Computed values

La₈CoNi₂Ir (P2/m) was studied in r2SCAN, where its ρλ along the worst axis equals 39.8 ×10⁻¹⁶ Ω m².

Within r2SCAN, Sc₃AlGe₂ (Immm) is found to have a ρλ along the worst axis of 37.4 ×10⁻¹⁶ Ω m².

Y2TaPt3Si4 (P-4m2) was studied in r2SCAN, where its ρλ along the worst axis equals 62.4 ×10⁻¹⁶ Ω m².

CaScNi₂As₂ (P6₃/mmc) was studied in r2SCAN, where its ρλ along the worst axis equals 26.8 ×10⁻¹⁶ Ω m².

Nd₅Ir₂ (C2/c) was studied in r2SCAN, where its ρλ along the worst axis equals 29.0 ×10⁻¹⁶ Ω m².

Tl₂InPaTe₄ (P2/m) was studied in r2SCAN+rVV10, where its ρλ along the worst axis equals 202 ×10⁻¹⁶ Ω m².

Within r2SCAN, VMoCo₆ (P4/mmm) is found to have a ρλ along the worst axis of 17.9 ×10⁻¹⁶ Ω m² and a transport spin polarization P_t of -37 %.

Within r2SCAN, LaAu₂Sn (P6₃/mmc) is found to have a ρλ along the worst axis of 34.2 ×10⁻¹⁶ Ω m².

Within r2SCAN, Pt₁₄CuGe (Cmmm) is found to have a ρλ along the worst axis of 8.74 ×10⁻¹⁶ Ω m².

Within r2SCAN+U, SrLa₂Mn₃O₉ (P-3c1) is found to have a ρλ along the worst axis of 60.4 ×10⁻¹⁶ Ω m² and a transport spin polarization P_t of 100 %.

Ag₆In₂Sn (P-1) was studied in r2SCAN, where its ρλ along the worst axis equals 16.9 ×10⁻¹⁶ Ω m².

Within r2SCAN, LaIrAuGa₂ (P4/nmm) is found to have a ρλ along the worst axis of 31.7 ×10⁻¹⁶ Ω m².

Within r2SCAN, Mg₄PdAgAu₂ (R-3m) is found to have a ρλ along the worst axis of 15.5 ×10⁻¹⁶ Ω m².

Within r2SCAN, Y₂Pd₃PtAl₄ (P-4m2) is found to have a ρλ along the worst axis of 18.6 ×10⁻¹⁶ Ω m².

Y₂NiIr₂ (Immm) was studied in r2SCAN, where its ρλ along the worst axis equals 27.9 ×10⁻¹⁶ Ω m².

Within r2SCAN, Hf₄MoS (C2/m) is found to have a ρλ along the worst axis of 30.1 ×10⁻¹⁶ Ω m².

Within r2SCAN, Ag₄AuGa (Amm2) is found to have a ρλ along the worst axis of 17.0 ×10⁻¹⁶ Ω m².

Within r2SCAN, La₃Mg₄Pd₄ (Immm) is found to have a ρλ along the worst axis of 24.8 ×10⁻¹⁶ Ω m².

Ba₄Al₃Ge (Pmm2) was studied in r2SCAN, where its ρλ along the worst axis equals 199 ×10⁻¹⁶ Ω m².

La2Pd4Pt2Ge (I4/mmm) was studied in r2SCAN, where its ρλ along the worst axis equals 47.3 ×10⁻¹⁶ Ω m².

YIr₂GeSi (P4/nmm) was studied in r2SCAN, where its ρλ along the worst axis equals 56.4 ×10⁻¹⁶ Ω m².

CaPd₂PtB (P4mm) was studied in r2SCAN, where its ρλ along the worst axis equals 22.8 ×10⁻¹⁶ Ω m².

Within r2SCAN+rVV10, Nb2PdSe2S4 (C2/m) is found to have a ρλ along the worst axis of 759 ×10⁻¹⁶ Ω m².

Within r2SCAN, FeIr₅ (P2/m) is found to have a ρλ along the worst axis of 13.0 ×10⁻¹⁶ Ω m².

Ba₃ScZn₄ (P4/mmm) was studied in r2SCAN, where its ρλ along the worst axis equals 46.3 ×10⁻¹⁶ Ω m².

Within r2SCAN, Ba₃Ag₉Al₂ (Immm) is found to have a ρλ along the worst axis of 33.3 ×10⁻¹⁶ Ω m².

Ca₂Pd₄Sn₃Bi (P-4m2) was studied in r2SCAN, where its ρλ along the worst axis equals 42.8 ×10⁻¹⁶ Ω m².

Within r2SCAN, Ca2NiIr3Ga4 (P-4m2) is found to have a ρλ along the worst axis of 26.0 ×10⁻¹⁶ Ω m².

Within r2SCAN, La₄AuZn₃ (P4/mmm) is found to have a ρλ along the worst axis of 28.6 ×10⁻¹⁶ Ω m².

Within r2SCAN, La2CuCdAs2O2 (P-4m2) is found to have a ρλ along the worst axis of 622 ×10⁻¹⁶ Ω m².

titanium disilicide (Pnma) was studied in r2SCAN, where its ρλ along the worst axis equals 50.2 ×10⁻¹⁶ Ω m².

MgZr₆Bi (Amm2) was studied in r2SCAN, where its ρλ along the worst axis equals 36.3 ×10⁻¹⁶ Ω m².